First-principles data

Mo3TlTe3 (space group P63/m), (0001) surface, 11.5 Å film / revPBE / calculated band gap: 0.0 eV
β-GaS, substitutional P impurity at the S site, 1-in-16 replacement / PBEsol+D3 / substitution energy: 1.9 eV
MoAlB MAB phase, substitutional W impurity at the Mo site, dopant: W, 25% / DFT (r2SCAN) / lattice parameter a: 3.204 Å / length of lattice vector b: 13.96 Å / unit-cell parameter c: 3.098 Å / mean distance between the dopant and its 6 nearest neighbours: 2.353 Å / relative change in mean atomic volume: -0.067 %
BaSrScNbO6 (space group P4/nmm, no. 129) / MACE-MPA-0 (machine-learned potential) / formation energy per atom: -3.2 eV/atom
In5AlN6 (space group P3m1, no. 156), neutral missing In atom (site 1 of 5), 36 atoms per supercell / PW91 / total magnetization of the cell: 3 μ_B / maximum atom-resolved spin moment: 0.752 μ_B
GaB6As (space group C2, no. 5), neutral interstitial As, 32 atoms per supercell, pure elements as reference / rSCAN (remark: doubtful: it includes the strain energy of another functional's geometry) / E_form: 2.2 eV
MnPt2Ni9 (space group P2/m, no. 10), neutral missing Ni atom (site 1 of 4), 24 atoms per supercell / DFT-PBEsol / density of states within about 0.4 eV of the Fermi energy: 1.356 states/eV per atom / spin polarization near the Fermi level: -35.16 % / total magnetization of the cell: 18.41 μ_B / maximum atom-resolved spin moment: 3.209 μ_B
Cu3Bi2 (space group P-3m1, no. 164), 2D sheet, layer count 2 / PBE+D3 (remark: doubtful) / density of states within about 0.2 eV of the Fermi energy: 0.396 states/eV per atom
cubic Mg2Sn, neutral missing Sn atom, 24-atom simulation cell, Mg-rich chemical potentials / DFT (LDA) / E_form: 1.6 eV
MgBC (11-20) (space group P-6m2, no. 187), slab thickness = 7.1 Å / DFT-PBEsol / work function: 3.4 eV
Ge3C (space group Cm, no. 8), substitutional Sb impurity at the Ge site (site 1 of 12), 1-in-36 replacement / GFN1-xTB (tight binding) / density of states within about 0.4 eV of the Fermi energy: 0.100 states/eV per atom
BaSr2Zr3O9 (space group P-3m1, no. 164) / MACE-MPA-0 (machine-learned potential) / highest Γ-point phonon frequency of the simulation cell: 780.2 cm-1